Simulation summary

With r²SCAN+SOC, we obtain for WSiN₂ (P3m1, No. 156) an E_form of -0.67 eV/atom.
Calculations on Hf₂Li intermetallic (I4/mmm, No. 139) with DFT (PBE) yield an E_form of 0.14 eV/atom.
Calculations on ZrVN (zirconium vanadium nitride) (P4/nmm, No. 129) with DFT (PBEsol) yield an E_form of -1.33 eV/atom.
With DFT (PBEsol), we obtain for Nb₂TiC₃ (niobium titanium carbide) (P-3m1, No. 164) an E_form of -0.75 eV/atom.
With DFT (PBEsol), we obtain for NaLi₃Br₄ (sodium lithium bromide) (Pm-3m, No. 221) an E_form of -1.65 eV/atom.
Calculations on HgCdS2 (P3m1) with PBE+D4 yield an E_form of -0.44 eV/atom.
Calculations on NbVC (niobium vanadium carbide) (P3m1, No. 156) with SCAN yield an E_form of -0.53 eV/atom.
With DFT (PBEsol), we obtain for Cr₃W intermetallic (Fm-3m, No. 225) an E_form of 0.07 eV/atom.
Calculations on AgCuTi₂ intermetallic (P3m1, No. 156) with r2SCAN meta-GGA yield an E_form of 0.10 eV/atom.
Calculations on Cu2As (P4/nmm) with DFT (PBE) yield an E_form of 0.02 eV/atom.
Calculations on Ti₂CN (R-3m, No. 166) with DFT (PBEsol) yield an E_form of -1.46 eV/atom.
With DFT (PBE), we obtain for TiTaW2 (P4/mmm) (remark: doubtful: it includes the strain energy of another functional's geometry) an E_form of 0.01 eV/atom.
Calculations on KInSe₂ (potassium indium selenide) (I4/mcm, No. 140) with SCAN (remark: doubtful: it includes the strain energy of another functional's geometry) yield an E_form of -1.07 eV/atom.
With DFT (PBE), we obtain for c-BP an E_form of -0.43 eV/atom. In the lab, BP (F-43m) shows a formation enthalpy of -115.5 kJ/mol (cubic, 298 K).
With DFT (PBEsol), we obtain for Zn4SeTe3 (P-4m2) an E_form of -0.45 eV/atom.
Calculations on TaTiMo (P3m1) with optB88-vdW yield an E_form of -0.11 eV/atom.
Calculations on TiP₂ (titanium phosphide) (P6/mmm, No. 191) with r2SCAN meta-GGA yield an E_form of -0.05 eV/atom.
With PET-OMAD-S+D3(BJ) (machine-learned potential), we obtain for InGaAlP₃ (indium gallium aluminum phosphide) (P3m1, No. 156) an E_form of -0.32 eV/atom.
Calculations on Ru2GeHf (P4/mmm) with MACE-MPA-0 (machine-learned potential) yield an E_form of -0.56 eV/atom.
With DFT (PBEsol), we obtain for VZrTi2N2 (Amm2) an E_form of -1.28 eV/atom.
With DFT (PBE), we obtain for Li3Cu (Pm-3m) an E_form of 0.01 eV/atom.
Calculations on RbKMg2F6 (Fm-3m) with PBE+D4 yield an E_form of -3.26 eV/atom.
Calculations on MgSnO₂ (magnesium tin oxide) (R3m, No. 160) with r2SCAN meta-GGA yield an E_form of -1.82 eV/atom.
With SevenNet-0 (machine-learned potential), we obtain for AuCu3-type LaPd₃ an E_form of -0.79 eV/atom.